Computed values

r2SCAN-D4//ωB97X-D3(BJ) predicts that gaseous Zr(SiCl3)Cl3 (name: trichloro(trichlorosilyl)zirconium) (remark: not checked against measurements) has a vertical ionization energy of 9.39 eV, an adiabatic IP (cation undergoes rearrangement) of 8.66 eV, a vertical electron affinity of 1.80 eV, an adiabatic electron affinity (AEA) of 2.34 eV and a VDE of the anion of 2.71 eV.